clean AlN(000-1)-2×2 with Al adatoms, reaction NH2N(CH3)2(g) → NH2* + N(CH3)2* (dissociative adsorption; NH2 goes to the N rest atom and N(CH3)2 to the Al adatom) at an adatom and the nearest rest atom (bare Al and bare N), 1.00 nm² cell | r2SCAN+rVV10 | Bader charge of the reacting Al atom at the transition state 2.49 e
α-cristobalite SiO2(101) with 4.9 single silanols per nm², reaction O-AlMe(OiPr)* + N2H4 → O-Al(OiPr)(NHNH2)* + CH4 (co-reactant's ligand exchange; following O-H* + AlMe2(OiPr) → O-AlMe(OiPr)* + CH4; the grafted Al is bonded to one O and one OH of the surface), 1.63 nm² cell | r2SCAN+rVV10 (remark: charges from the smooth valence density) | Bader charge on the reacting Al atom in the transition state 2.46 e | Bader charge on the reacting C atom in the transition state -0.58 e | Bader charge on the reacting N atom in the transition state -1.06 e | Bader charge on the reacting H atom in the transition state 0.33 e